the GaS2 (010) surface in P-1, triclinic (top layer S, then S and 2 Ga, from the bulk band edges) was studied in r²SCAN+rVV10, where its E_vac − E_VBM equals 5.38 eV.